DFT results

crystal & space group & case & method & remark & result & experiment \\
\hline
LuAlO3 & Imma & spin-unpolarized & r2SCAN & - & calculated density 8.37 g/cm^3; cohesive energy 6.85 eV per atom & LuAlO3 (perovskite, Pnma): density = 8.3 g/cm³ (single crystal, Ce-activated) \\
KPtHfTe3 & P21/m & - & r2SCAN & - & cell volume per atom 30.2 Å3/atom & - \\
CaBe2N2 & P-3m1 & - & r2SCAN & - & bulk modulus 165 GPa & - \\
GaTeI7 & Cm & - & r2SCAN+D4 & - & cell volume per atom 47.3 Å3/atom & - \\
TiS2I2 & C2/m & - & r2SCAN+rVV10 & - & cell volume per atom 28.9 Å3/atom & - \\
Fe(OH)2F & C2 & double counting: following, kelvin: 600 & PBEsol+DMFT at 600 K, paramagnetic & - & PM-state E_gap (DMFT) 4.4 eV; max. long-lived local moment m_z (DMFT, PM phase) 4.7 Bohr magnetons; largest instantaneous local magnetic moment along one axis from DMFT 4.77 Bohr magnetons & - \\
RbZn4P3 & P4/mmm & - & HSE06 & - & calculated direct gap E_g^dir 0.99 eV & - \\
RbUF4 & Pbcm & - & r2SCAN & the magnetic order is undecided & magnetic moment 0.50 μB/atom & - \\
Na4MoO4(SO4) & F222 & - & r2SCAN & - & E_f -2.08 eV per atom & - \\
K2NiF4-type Rb2MnF4 & - & - & r2SCANh & - & calculated direct gap E_g^dir 4.44 eV; calculated density 4.08 g/cm^3 & density = 3.987 g/cm³ (K2NiF4 type, X-ray density) \\
Ag2BaS2 & P-3m1 & - & r2SCAN & - & E_f -1.05 eV per atom & - \\
Hg2ZnF6 & R-3 & - & HSE06 & - & calculated direct gap E_g^dir 3.80 eV; calculated density 6.94 g/cm^3; decomposition energy ΔE_d (compound minus competing phases) 80 meV per atom & - \\
YAsS & Pnma & - & r2SCAN & - & calculated band-gap energy 0.00 eV & - \\
vacancy-ordered double perovskite K2SnBr6 & Fm-3m & - & HSE06 & - & calculated direct gap E_g^dir 2.11 eV & - \\
NaCl-type CeP & - & - & PBE & - & calculated density 5.81 g/cm^3; decomposition energy ΔE_d (compound minus competing phases) -216 meV per atom; cohesive energy 5.45 eV per atom; total density of states (TDOS) at E_F 1.80 per eV per atom & density = 5.56 g/cm³ (X-ray) \\
VF3 & Fd-3m & - & r2SCAN & - & magnetisation μ_0M 0.34 T; energy by which FM order is favored over the best competing order 19 meV per magnetic atom & - \\
TaFe2Ru & F-43m & - & r2SCAN & - & cell volume per atom 13.8 Å3/atom & - \\
Ta2NbCl7 & I4/mmm & - & r2SCAN+rVV10 & - & magnetic moment 0.00 μB/atom & - \\
Ti3CuC & Pm-3m & - & r2SCAN & - & cell volume per atom 14.0 Å3/atom & - \\
CuF3 & P6322 & - & r2SCAN & - & calculated density 4.79 g/cm^3; decomposition energy ΔE_d (compound minus competing phases) 21 meV per atom; cohesive energy 3.27 eV per atom & - \\
SrLaO2I & Cmcm & - & r2SCAN+rVV10 & - & calculated density 5.34 g/cm^3; decomposition energy ΔE_d (compound minus competing phases) -30 meV per atom; cohesive energy 5.78 eV per atom & - \\
Tl7Ni2F11 & Imm2 & - & r2SCAN+U & - & maximum local moment m_max 1.73 Bohr magnetons; magnetisation μ_0M 0.00 T; energy by which FM order is favored over the best competing order -56.8 meV per magnetic atom & - \\
RhTaTe4 & C2/m & - & HSE06 & - & calculated band-gap energy 0.00 eV & - \\
Sr2CdAs2 & Cmc21 & - & r2SCAN & - & magnetic moment 0.00 μB/atom & - \\
CePt2B & P6222 & - & PBE & - & bulk modulus 140 GPa & - \\
Cd2ICl & P3m1 & - & r2SCAN+rVV10 & - & cell volume per atom 31.9 Å3/atom & - \\
Sr2CuAlO4 & Fmm2 & - & r2SCAN+rVV10 & - & E_f -2.56 eV per atom & - \\
LuRh2B & P6222 & - & r2SCAN & - & E_f -0.78 eV per atom & - \\
TaRuSb & F-43m & - & r2SCAN with spin-orbit coupling & - & VBM spin splitting (r2SCAN) 25 meV; α_R (VBM, r2SCAN) 0.34 eV Å; r2SCAN spin splitting at the conduction band minimum 0.000 meV; α_R (CBM, r2SCAN) 0.06 eV Å; fraction of the CBM spin texture along a single axis (r2SCAN) 50 % & - \\
Y2BeO4 & Pnma & - & r2SCAN & - & magnetic moment 0.00 μB/atom & - \\
UPdAs & P63/mmc & - & r2SCAN & - & maximum local moment m_max 2.63 Bohr magnetons; magnetisation μ_0M 0.56 T; absolute DOS spin polarization at E_F 99 %; energy by which FM order is favored over the best competing order 31 meV per magnetic atom & - \\
Bi4(Te2O10)(IO3)2Cl2 & Cc & - & r2SCAN & - & magnetic moment 0.00 μB/atom & - \\